Compound, Space group, Theory, Volume [Å³/atom]
Y3BiO7, Cmcm, DFT (r2SCAN), 13.8